compound, symmetry, system, theory, result
Co₂IrW, Cmcm, "(110) surface plane, film thickness 9.1 Å", HSE06, average DOS within approximately ±0.2 eV of the Fermi level 0.423 states/eV per atom; spin polarization near the Fermi level 6.24 %; largest local magnetic moment (spin contribution) 1.881 μ_B
MoNbTi, P3m1, "(11-20) surface plane, film thickness 6.7 Å", r2SCAN+D3(BJ)-ATM+SOC, average DOS within approximately ±0.2 eV of the Fermi level 1.274 states/eV per atom